Simulation summary

DFT-r2SCAN run on delafossite YCuO2 in R-3m, uniaxial strain ∥ [11-20]: +2%, transverse dimensions constant finished: wavenumber of the lowest-lying optical phonon at the Brillouin zone centre (negative if imaginary) = 125.3 cm-1, average high-frequency dielectric constant = 4.598, orientationally averaged refractive index in the long-wavelength limit = 2.144
GFN1-xTB (tight binding) run on In4AsP3 in Pm-3m, -2% uniaxial strain along [110] finished: wavenumber of the lowest-lying optical phonon at the Brillouin zone centre (negative if imaginary) = 30.19 cm-1
PET-MAD-S 1.6 (machine-learned potential) run on CdSe in Fm-3m, -2.4% biaxial strain in the (110) plane finished: wavenumber of the lowest-lying optical phonon at the Brillouin zone centre (negative if imaginary) = 96.72 cm-1
PET-OMat-S (machine-learned potential) run on Zn6S2SeTe3 in P3m1 finished: wavenumber of the lowest-lying optical phonon at the Brillouin zone centre (negative if imaginary) = 26.38 cm-1, lattice thermal conductivity at room temperature, averaged over x, y and z = 5.337 W m⁻¹ K⁻¹, lattice thermal conductivity perpendicular to the c axis at room temperature = 5.596 W m⁻¹ K⁻¹, lattice thermal conductivity parallel to c (300 K) = 4.819 W m⁻¹ K⁻¹, average lattice thermal conductivity of the isotopically pure crystal at room temperature = 5.477 W m⁻¹ K⁻¹